According to r²SCAN, BeGa2Te4 [I-4] (+2% biaxial strain in the (001) plane) has an elastic strain energy of 4.479 meV per atom and an average of the two in-plane principal stresses (tension taken as positive) of 1.243 GPa. At the SevenNet-l3i5 (machine-learned potential) level, MnFeCo3Ni3 [Cccm, No. 66] shows an arithmetic mean of the Voigt and Reuss shear moduli of 90.45 GPa, a polycrystalline Young's modulus (Hill) of 234.8 GPa, a highest phonon frequency at q = 0 for the cell used in the calculation of 309.0 cm⁻¹, an E − E(C2/m ordering) of -15.53 meV per atom, a νH of 0.298 and an aggregate compressional wave velocity VP of 5.967 km/s. According to r²SCAN, B7N4P3 [I-4m2, No. 119] (+3% axial strain in the [100] direction) has a harmonic average of the effective mass of holes over crystal directions of 0.339 m0, an elastic strain energy of 11.41 meV per atom and an axial stress under uniaxial loading (tensile positive) of 14.89 GPa. At the DD-r2SCANH level, Rb2SiSb2 [Ibam, No. 72] ((010) biaxial strain, ε = -0.5%) shows a theoretical minimum direct band gap of 1.765 eV. At the r²SCAN level, ZnScAlSe2Te2 [C2] shows a harmonic average of the effective mass of holes over crystal directions of 0.678 m0. At the HSE06 level, silver dicyanamide [Pnma, No. 62] ((001) biaxial strain, ε = +1.5%) shows a theoretical band gap Eg of 4.88 eV. According to LDA, TiCo5 [F-43m] (+1.5% biaxial strain in the (001) plane) has a density of states within about 0.2 eV of the Fermi energy of 1.379 states/eV per atom, a spin polarization near EF of -61.39 %, a maximum local spin moment of 1.637 Bohr magnetons, a magnetocrystalline anisotropy K per atom (K > 0 for an easy axis) of -0.015 meV per atom, an E_MCA/V (easy axis positive) of -0.222 MJ/m³ and an element-resolved orbital moment for the most magnetic element of 0.062 Bohr magnetons. According to MS1, TiMnTe4 [C2/m, No. 12] (under 2 GPa pressure) has a density of states within about 0.2 eV of the Fermi energy of 0.382 states/eV per atom, a spin polarization near EF of 54.89 % and a maximum local spin moment of 3.528 Bohr magnetons. At the r2SCAN+D3(BJ) level, YPd2Tl3 [P6/mmm, No. 191] shows a density of states within about 0.2 eV of the Fermi energy of 0.426 states/eV per atom. At the r²SCAN level, PbGe7SeTe7 [Cm, No. 8] (-3% axial strain in the [100] direction) (remark: doubtful: the cell's symmetry or starting geometry may have kept it from a lower structure) shows a theoretical band gap Eg of 0.52 eV. At the r²SCAN level, CuAgAl2Te4 [C2, No. 5] shows a lattice constant a of 8.749 Å, a b of 12.11 Å, a unit cell dimension c of 6.188 Å, a D_calc of 5.270 g/cm3 and an average distance from each atom to its closest neighbor of 2.631 Å. According to MEAM (force field), Mn3Fe4 [I4/mmm, No. 139] has a volume per atom of 12.0 Å^3/atom. According to GGA-PBEsol, copper(II) sulfide [P6_3/mmc, No. 194] has a formation energy from the elements of -0.12 eV/atom. In the lab, CuS (hexagonal, P63/mmc) shows a formation enthalpy of -53 kJ/mol. At the PBE0-1/3 level, MgCdZn4Te6 [P3m1, No. 156] shows a theoretical minimum direct band gap of 3.066 eV. According to LDA, a freestanding sheet of GeBiSbTe4 (remark: doubtful) has an electron affinity (EA) of 5.13 eV. According to HSE06, Sc4Si2N [I4/mmm] has a theoretical band gap Eg of 0.00 eV.